First-principles data

compound & system & theory & remark & average a-axis dynamical effective charge of aluminum [e] & average Z*_bb(Al) [e] & mean Al Born charge Z* parallel to the c axis [e] & average a-axis dynamical effective charge of magnesium [e] & average Z*_bb(Mg) [e] & mean Mg Born charge Z* parallel to the c axis [e] \\
\hline
rock-salt-structured MgO with 4 Al-for-Mg substitutions and 2 Mg vacancies among 16 formula units & lowest-energy config. found, stress = 0, SG C2/m, pseudocubic a ≤ b ≤ c & PBEsol on r2SCAN+rVV10 geometries & not checked against measurements & 3.04 & 2.72 & 2.74 & 1.92 & 1.99 & 1.99 \\